Simulation summary

gas-phase dissociative ionization e⁻ + ScCl3(PMe3) → ScCl2(PMe3)⁺ + Cl + 2 e⁻
functional: r2SCAN-D4//ωB97X-D3(BJ)
remark: not checked against measurements
thermochemical threshold at 0 K: 11.14 eV

gas-phase dissociative ionization e⁻ + TiH(vinyl)3 → TiH(vinyl)2⁺ + C2H3 + 2 e⁻
functional: B2GP-PLYP-D3(BJ)//ωB97X-D3(BJ)
remark: not checked against measurements
thermochemical threshold at 0 K: 9.64 eV

the gas-phase dissociative electron attachment e⁻ + Te(NH2)(OtBu) → Te(OtBu) + NH2⁻
functional: CCSD(T)//ωB97X-D3(BJ)
remark: not checked against measurements
thermochemical threshold at 0 K: 1.69 eV

gas-phase ion-pair formation e⁻ + AlBr3(PMe3) → AlBr3⁻ + PMe3⁺ + e⁻
functional: CCSD(T)//ωB97X-D3(BJ)
remark: not checked against measurements
thermochemical threshold at 0 K: 7.91 eV